Calculated properties

When a 2D sheet of BP is calculated with PBE+D4, the highest Γ-point phonon frequency of the simulation cell is 973.5 cm^-1. We ran RPBE on a sheet of Sb4Se3S3 and found that its ionization potential is 5.2 eV. When the (001) surface of MgTiO3 (space group C2/m) (11.8 Å film) is calculated with PBE, the surface formation energy is 0.7 J/m². When a sheet of InGa5Se4S2 is calculated with LDA (remark: doubtful), the ionization potential is 6.0 eV. We ran RPBE on CoAuGeSi (space group Pmn21) and found that its average DOS within approximately ±0.2 eV of the Fermi level is 0.387 states/eV per atom. When Nb$_{2}$Cd$_{3}$P$_{4}$ (niobium cadmium phosphide) (space group P$\bar{4}$3m, #215) is calculated with LDA, the calculated VBM–CBM gap is 0.0 eV. When a neutral Cr vacancy (site 1 of 2) in WCr3O8 (space group Cmmm) (24-atom cell) is calculated with PBE, the average DOS within approximately ±0.4 eV of the Fermi level is 0.271 states/eV per atom, the net μ$_{spin}$ per cell is 10 Bohr magnetons and the highest spin magnetic moment among all atomic sites is 2.269 Bohr magnetons. We ran SevenNet-l3i5 (machine-learned potential) on the (010) surface of Cd3SSeTe (space group Cm) (8.8 Å film) and found that its surface formation energy is 0.2 J/m². We ran LDA on RuFeCoSi (ruthenium iron cobalt silicide) (space group F$\bar{4}$3m, #216) and found that its average DOS within approximately ±0.2 eV of the Fermi level is 0.701 states/eV per atom, its average band velocity magnitude at E$_{F}$ is 2.439 10⁵ m/s, its DOS spin polarization near E$_{F}$ is -46.68 %, its VRH shear modulus G is 103.1 GPa, its Young's modulus E in the Hill approximation is 274.2 GPa and its c$_{11}$ is 370.2 GPa. We ran r²SCAN+D3(BJ) on phosphorus substituting for sulfur (P$_{\mathrm{S}}$) (site 1 of 4) in TaMo$_{3}$S$_{8}$ (tantalum molybdenum sulfide) (space group P$\bar{6}$m2, #187) (substituted fraction x = 1/24) and found that its energy of substitution is 2.3 eV. When neutral copper at an interstitial site (Cu$_{\mathrm{i}}$) in Ga$_{2}$AlP$_{3}$ (gallium aluminum phosphide) (space group P3m1, #156) (24-atom supercell) is calculated with SCAN (remark: doubtful: the moment doesn't fit the electron count, so bands are partly filled on this k-mesh), the net μ$_{spin}$ per cell is 0.772 Bohr magnetons and the highest spin magnetic moment among all atomic sites is 0.092 Bohr magnetons. When HfZrNbN$_{3}$ (hafnium zirconium niobium nitride) (space group C2, #5) is calculated with PBE, the calculated VBM–CBM gap is 0.0 eV. We ran MACE-MPA-0 (machine-learned potential) on manganese substituting for chromium (Mn$_{\mathrm{Cr}}$) in full-Heusler CrCo$_{2}$Al (substituted fraction x = 1/8) and found that its energy of substitution is -0.5 eV. We ran PBE on lead substituting for indium (Pb$_{\mathrm{In}}$) (site 2 of 2) in In$_{2}$Ga$_{3}$AlN$_{6}$ (indium gallium aluminum nitride) (space group P3m1, #156) (substituted fraction x = 1/8) (remark: doubtful) and found that its net μ$_{spin}$ per cell is 0.125 Bohr magnetons and its highest spin magnetic moment among all atomic sites is 0.045 Bohr magnetons. When Cs2SnCl2I4 (space group I4/mmm) is calculated with PBEsol (remark: doubtful), the hole conductivity effective mass (directional harmonic mean) is 0.703 mₑ. When LaLuAl$_{2}$O$_{6}$ (lanthanum lutetium aluminum oxide) (space group I$\bar{4}$2m, #121) is calculated with PBE, the volume is 11 Å³ per atom. When the (100) surface plane of SrCu$_{2}$O$_{3}$ (strontium copper oxide) (space group Pmmn, #59) (d$_{slab}$ = 9.9 Å) is calculated with PBE, the average distance from each atom to its closest neighbor is 2.007 angstrom, the z$_{max}$ − z$_{min}$ of the slab's atomic positions is 8.279 angstrom and the min. internuclear distance is 1.860 angstrom. We ran revPBE on the (111) surface plane of K$_{2}$MoCl$_{6}$ (potassium molybdenum chloride) (space group Fm$\bar{3}$m, #225) (d$_{slab}$ = 16.8 Å) (remark: doubtful: it includes the strain energy of another functional's geometry) and found that its surface formation energy is 0.0 J/m². When the (110) B1 BaTe surface (d$_{slab}$ = 19.7 Å) is calculated with PBE, the surface formation energy is 0.6 J/m². In experiments on Pd2Si (P-62m), the work function is 5.1 eV. When the (10$\bar{1}$0) hexagonal Pd$_{2}$Si surface (d$_{slab}$ = 16.8 Å) is calculated with PBE, the WF is 4.6 eV. When Ni2GeO4 (space group Fd-3m) is calculated with PBE, the calculated VBM–CBM gap is 0.8 eV. When a neutral oxygen vacancy defect (Vac$_{\mathrm{O}}$) (next to 1 Zr) in Pb$_{2}$ZrTiO$_{6}$ (lead zirconium titanium oxide) (space group Pm, #6) (30-atom cell, μ$_{i}$ = μ$_{i}$(pure element)) is calculated with PBEsol, the formation enthalpy is 5.0 eV. We ran PBE+D3(BJ) on a 2D sheet of NbSe$_{2}$ (niobium selenide) (space group P6$_{3}$/mmc, #194) (number of layers: 3) and found that its average distance from each atom to its closest neighbor is 2.595 angstrom, its geometric thickness (center to center of the outermost atoms) is 15.54 angstrom and its average interlayer spacing is 6.077 angstrom. We ran PBEsol on a 2D sheet of Ca$_{2}$CuO$_{2}$Br$_{2}$ and found that its unit cell dimension a is 3.816 angstrom and its geometric thickness (center to center of the outermost atoms) is 5.952 angstrom. When the (010) orthorhombic CsPbBr$_{3}$ surface (d$_{slab}$ = 6.8 Å) is calculated with HSE06, the E$_{vac}$ − E$_{CBM}$ is 2.2 eV. When Sc$_{4}$InN$_{5}$ (scandium indium nitride) (space group I4/mmm, #139) is calculated with PBE, the c$_{33}$ is 325.4 GPa, the c$_{44}$ is 144.2 GPa, the Hill-averaged Poisson ratio is 0.214, the longitudinal sound velocity v$_{l}$ (polycrystalline) is 8.467 km/s, the shear sound speed (polycrystalline) is 5.110 km/s and the elastic Debye temperature θ$_{D}$ is 738.5 K. We ran PBEsol on a neutral silicon vacancy defect (Vac$_{\mathrm{Si}}$) (site 3 of 5) in SnSi$_{7}$ (tin silicide) (space group Pmm2, #25) (32-atom host supercell, Si-rich regime) (remark: doubtful: it includes the strain energy of another functional's geometry) and found that its formation enthalpy is 3.7 eV. When a neutral As vacancy in FeAsCl (space group Pmn21) (24-atom cell) is calculated with PBEsol, the mean radial displacement of the defect's first coordination shell (positive outward) is 0.193 angstrom and the largest host-atom relaxation distance is 0.207 angstrom. We ran PBE on the (11$\bar{2}$0) SnGe$_{2}$Se$_{2}$Te surface (space group P3m1, #156) (d$_{slab}$ = 8.3 Å) and found that its ionization potential is 4.8 eV. When the (11$\bar{2}$0) Ge$_{3}$C surface (space group P3m1, #156) (d$_{slab}$ = 8.9 Å) is calculated with LDA, the E$_{vac}$ − E$_{CBM}$ is 4.6 eV. We ran WC on cadmium substituting for zinc (Cd$_{\mathrm{Zn}}$) (site 1 of 2) in 4H-ZnS (space group P6$_{3}$mc, #186) (substituted fraction x = 1/16) (remark: doubtful: it includes the strain energy of another functional's geometry) and found that its energy of substitution is 0.6 eV. We ran PBEsol on Cs$_{2}$Pb$_{2}$BrCl$_{5}$ (space group I4/mmm, #139) (remark: doubtful: the cell and its end members may not have kept one structure) and found that its ΔH$_{mix}$ relative to CsPbBr$_{3}$ (Pm$\bar{3}$m) and CsPbCl$_{3}$ (Pm$\bar{3}$m) is 1.397 meV per atom.